Simulation summary

Calculations on Gd$_3$Ni$_6$Al$_2$ intermetallic in Im$\bar{3}$m with DFT (r2SCAN) yield a NN Ni–Al separation of 2.46 Å and a NN Gd–Ni separation of 2.80 Å. With DFT (r2SCAN), we obtain for ordered SnAs$_{0.8}$P$_{0.2}$ in I4/mmm a NN Sn–P separation of 2.77 Å and a NN Sn–As separation of 2.84 Å. Calculations on SrCa$_2$ intermetallic in Pmmn with DFT (r2SCAN) yield a nearest-neighbour spacing d(Ca–Ca) of 3.83 Å and a NN Sr–Ca separation of 4.03 Å. Calculations on MgFe4(PO4)4 in P1 with r²SCAN+U yield a NN P–O separation of 1.51 Å, a NN Fe–O separation of 1.86 Å and a NN Mg–O separation of 1.96 Å.